DFT results

Within PBEsol on HSE06 geometries, F on O's site next to N on O's site in MgO [Fm-3m] (charge +1, spin 1/2, about C2 symmetry, nucleus: Mg with 4 O at 2.02 to 2.10 Å, 1 N at 2.10 Å and 1 F at 2.25 Å, 2.1 Å from the atom with the most spin, mean of 2 alike) (remark: the isotropic part lacks core polarization) is found to have a ²⁵Mg isotropic hyperfine coupling constant of 3.11 MHz and an anisotropic ²⁵Mg hyperfine coupling constant b (A∥ = a + 2b) of -0.31 MHz.